N interstitial at the asymmetric Σ75 (3 -4 0)/(2 -11 10) grain boundary in fcc Cu (misorientation 52.2°), MLIP stability rank 47/90 (rank 1 most stable), solute coverage 1.04 atoms/nm² / r²SCAN (remark: may depend on the cell's size) / shortest N-Cu distance: 1.97 Å / Bader charge of the N solute: -1.17 e / Voronoi volume of the N solute: 8.7 Å³